We ran rev-vdW-DF2 on N₂H₄(ads) → NH₂NH(ads) + H(ads) on Ru(0001) at an O precoverage of 11.8 nm⁻² (1.02 nm² cell) and found that its N-H distance in the transition state (breaking bond) is 1.51 Å, its magnitude of the transition state's imaginary frequency (rigid slab) is 1161 cm-1, its net Bader charge on the adsorbate in the transition state is 0.14 e and its zero-point correction to the forward barrier is -0.26 eV.